Y2Co2Zn in Immm / r²SCAN / hyperbolic bandwidth 0.00 eV / average interband contribution to Im(ε) in the 800–2500 nm range 29
AgInSn in Cm / r²SCAN / hyperbolic bandwidth 0.00 eV / average interband contribution to Im(ε) in the 800–2500 nm range 69
Y2HfIr2In3 in Amm2 / r²SCAN / hyperbolic bandwidth 0.00 eV / average interband contribution to Im(ε) in the 800–2500 nm range 49
Zr6N5 in C2/m / r²SCAN / hyperbolic bandwidth 0.00 eV / average interband contribution to Im(ε) in the 800–2500 nm range 46
MgNi2Sn in P63/mmc / r²SCAN / hyperbolic bandwidth 0.00 eV / average interband contribution to Im(ε) in the 800–2500 nm range 17
Mg6Rh5 in Immm / r²SCAN / hyperbolic bandwidth 0.00 eV / average interband contribution to Im(ε) in the 800–2500 nm range 33
Ga4Zn3CuLa2 in P-4m2, #115 / r²SCAN / hyperbolic bandwidth 0.00 eV / average interband contribution to Im(ε) in the 800–2500 nm range 29
Ga8RhSc2 in P4/mmm, #123 / r²SCAN / hyperbolic bandwidth 0.00 eV / average interband contribution to Im(ε) in the 800–2500 nm range 37
Zn3Pt2Pd in P4/mmm, #123 / r²SCAN / hyperbolic bandwidth 0.00 eV / average interband contribution to Im(ε) in the 800–2500 nm range 15
Ga4Au3AgCa2 in P-4m2, #115 / r²SCAN / hyperbolic bandwidth 0.00 eV / average interband contribution to Im(ε) in the 800–2500 nm range 42
GaZrMg14 in Amm2, #38 / r²SCAN / hyperbolic bandwidth 0.00 eV / average interband contribution to Im(ε) in the 800–2500 nm range 72
La6CP2Se3 in C2/m, #12 / r²SCAN+rVV10 / hyperbolic bandwidth 0.00 eV / average interband contribution to Im(ε) in the 800–2500 nm range 2.6
Au2La3Ca in Pmc2_1, #26 / r²SCAN / hyperbolic bandwidth 0.00 eV / average interband contribution to Im(ε) in the 800–2500 nm range 35
AlPdSr2O6 in I4/m, #87 / r²SCAN / hyperbolic bandwidth 0.00 eV / average interband contribution to Im(ε) in the 800–2500 nm range 1.2
InAu6Sc2 in C2/m, #12 / r²SCAN / hyperbolic bandwidth 0.00 eV / average interband contribution to Im(ε) in the 800–2500 nm range 36
Sn2GaY in P4/mmm, #123 / r²SCAN / hyperbolic bandwidth 0.00 eV / average interband contribution to Im(ε) in the 800–2500 nm range 67
Pd5Rh in Cmmm, #65 / r²SCAN / hyperbolic bandwidth 0.00 eV / average interband contribution to Im(ε) in the 800–2500 nm range 57
ScMg8Pd6 in R-3 / r²SCAN / hyperbolic bandwidth 0.00 eV / average interband contribution to Im(ε) in the 800–2500 nm range 39
CuCoTe4 in C2/m / r²SCAN / hyperbolic bandwidth 0.00 eV / average interband contribution to Im(ε) in the 800–2500 nm range 41
AgSc2 in Pnma, #62 / r²SCAN / hyperbolic bandwidth 0.00 eV / average interband contribution to Im(ε) in the 800–2500 nm range 33
In2Pd3Ti in P4/mmm, #123 / r²SCAN / hyperbolic bandwidth 0.28 eV / average interband contribution to Im(ε) in the 800–2500 nm range 34
Ta14TiHf in Cmmm, #65 / r²SCAN / hyperbolic bandwidth 0.00 eV / average interband contribution to Im(ε) in the 800–2500 nm range 27
Sn2Ga2In3 in C2/m, #12 / r²SCAN / hyperbolic bandwidth 0.00 eV / average interband contribution to Im(ε) in the 800–2500 nm range 81
Mg4In in I4/m / r²SCAN / hyperbolic bandwidth 0.00 eV / average interband contribution to Im(ε) in the 800–2500 nm range 68
Sc6C2NS3 in C2/m, #12 / r²SCAN / hyperbolic bandwidth 0.06 eV / average interband contribution to Im(ε) in the 800–2500 nm range 0.13
Nb3ZrCa4N8 in R-3m, #166 / r²SCAN / hyperbolic bandwidth 0.13 eV / average interband contribution to Im(ε) in the 800–2500 nm range 3.0
Sn3InNi4La2 in P-4m2, #115 / r²SCAN / hyperbolic bandwidth 0.00 eV / average interband contribution to Im(ε) in the 800–2500 nm range 24
AlCu11La in C2/m, #12 / r²SCAN / hyperbolic bandwidth 0.00 eV / average interband contribution to Im(ε) in the 800–2500 nm range 61
HfZr2Ti in I-4m2 / r²SCAN / hyperbolic bandwidth 0.00 eV / average interband contribution to Im(ε) in the 800–2500 nm range 40
Cu3Fe in R-3m, #166 / r²SCAN / hyperbolic bandwidth 0.00 eV / average interband contribution to Im(ε) in the 800–2500 nm range 27
RhFeV6 in Cmmm, #65 / r²SCAN / hyperbolic bandwidth 0.00 eV / average interband contribution to Im(ε) in the 800–2500 nm range 63
Co4Fe3 in R-3m, #166 / r²SCAN / hyperbolic bandwidth 0.00 eV / average interband contribution to Im(ε) in the 800–2500 nm range 26